Simulation summary

At the r2SCAN level, B2Ni2Sr (#63) shows an energy of formation of -0.4 eV per atom.
At the r2SCAN level, InN4NbW (#143) shows an energy of formation of -0.5 eV per atom.
At the r²SCAN+U level, TiV2O6 (P42/mnm) shows an energy of formation of -2.7 eV per atom.
At the r²SCAN+rVV10 level, In2PdSe4 (#139) shows an energy of formation of -0.4 eV per atom.
According to r2SCAN, spinel N4Sn3 has an energy of formation of 0.1 eV per atom.
When P4O10 (phase not stated) is measured, the formation enthalpy is -2984 kJ/mol (298 K, relative to white P). According to r²SCAN+rVV10, O5P2 (#62) has an energy of formation of -2.1 eV per atom.
According to r2SCAN, B3PtZr3 (#63) has an energy of formation of -1.0 eV per atom.
At the r²SCAN+rVV10 level, AsFTi2 (#99) shows an energy of formation of -1.7 eV per atom.